Computed values

Crystal  Symmetry  System  Functional  Remark  Result
Mg4PtSi2 (11-20)  #166  6.6 Å slab  PET-MAD-S 1.6 (machine-learned potential)  -  surface energy γ 1.01 J/m^2
BaPdSe2  #63  -  PET-OMat-S+D3(BJ) (machine-learned potential)  -  Hill-averaged shear modulus GH 17.60 GPa; VRH Young's modulus 46.03 GPa; frequency of the highest optical mode at Γ in the computed cell 260.6 1/cm; ν_VRH 0.308; longitudinal wave velocity of the polycrystalline aggregate 3.252 km s⁻¹; transverse elastic wave velocity in the polycrystal 1.714 km s⁻¹
Fe3W  #221  -  MACE-MPA-0 (machine-learned potential)  -  atomic volume 11.6 Å³/atom
GeSiC  I41md  (110) surface, 14.2 Å film  HSE06  -  calculated min. direct gap 0.475 eV
CsCl-type nickel monoaluminide  -  chromium-on-nickel substitution, dopant: Cr, 6.25%  PBEsol  -  density of states within about 0.4 eV of the Fermi energy 0.522 states/eV per atom; spin polarization ratio near the Fermi energy -6.56 %; total magnetization of the cell 1.069 Bohr magnetons; largest single-site spin moment (m_max) 0.960 Bohr magnetons
MnCr2TeO8  #65  neutral oxygen vacancy (next to 2 Cr and 1 Te), supercell size: 24 atoms, reference: pure elements  r2SCAN+rVV10  not the ground state  E_form 3.34 eV
Zr2TaSnSe8  -  sheet  r2SCAN  -  unit-cell parameter a 3.732 Å; b 13.29 Å; vertical distance between the top and bottom atoms 3.213 Å
Hf2Zr2VS10  #156  chlorine-on-sulfur substitution (site 2 of 10), 1 out of 30  r2SCAN+D3(BJ)  doubtful: the moment doesn't fit the electron count, so bands are partly filled on this k-mesh  total magnetization of the cell 2.792 Bohr magnetons; largest single-site spin moment (m_max) 1.310 Bohr magnetons
TiTa2NbC4 (100)  #119  6.6 Å slab  r2SCAN  -  density of states within about 0.2 eV of the Fermi energy 0.306 states/eV per atom
Pt5TlAs  #123  neutral platinum vacancy (12-fold site), 28-atom supercell  PBEsol  -  density of states within about 0.4 eV of the Fermi energy 0.277 states/eV per atom
SrMgRh2Ge2  #99  neutral rhodium vacancy, supercell size: 24 atoms, reference: pure elements  WC  doubtful: it includes the strain energy of another functional's geometry  E_form 1.95 eV
TiCoSn  #194  neutral cobalt vacancy, supercell size: 36 atoms, reference: pure elements  LDA  doubtful: it includes the strain energy of another functional's geometry  E_form 0.22 eV